Simulation summary

formula, symmetry, case, method, remark, surface formation energy [J/m2]
tetragonal La1 Ni1 O4 Sr1, No. 107, "(100) surface, 7.6 Å film", HSE, doubtful: it includes the strain energy of another functional's geometry, 1.03
Cs2GeCl5Br, I4mm, "(100) surface, 7.3 Å film", r2SCAN+SOC, doubtful: it includes the strain energy of another functional's geometry, 0.12
rhombohedral Ta3 W1, No. 166, "(0001) surface, 4.7 Å film", GGA-PBEsol, -, 3.24
tetragonal Mo2 Ta3 W1, No. 123, "(101) surface, 12.1 Å film", GGA-PBEsol, -, 3.50
tetragonal Au1 Mg1 Sr2, No. 123, "(110) surface, 13.4 Å film", GGA-PBEsol, -, 0.54
rhombohedral Ba2 Ga1 Pt1, No. 160, "(112̄0) surface, 4.5 Å film", r²SCAN, -, 0.46
tetragonal Ge1 Ti1 V1, No. 129, "(001) surface, 14.0 Å film", r2SCAN+D3(BJ), -, 2.41
hexagonal As2 Ca6 Ni1, No. 189, "(101̄0) surface, 6.8 Å film", DFT-LDA, doubtful: it includes the strain energy of another functional's geometry, 0.63